First-principles data

bare Ir(111) surface, Cl atom (in Cl4W; bonded to W, and to Ir of the surface; one of 3 alike) of the adsorbed product of the step WCl5 → WCl4* + Cl*, θ = 0.98 nm⁻²; RPBE ΔSCF on r2SCAN+rVV10 geometries (remark: not checked against measurements; the product may have lower forms); Cl 2p3/2 BE shift (after adding the work function of the surface without adsorbates, reference: Cl attached to H in HCl vapor) -3.36 eV